Computed values

According to PBEsol, CClO2Sn (C2/m, no. 12) has a volume of 17.0 Å³/atom.

At the rev-vdW-DF2 level, InNSn2 (R-3m, no. 166) shows a formation energy of 0.17 eV/atom.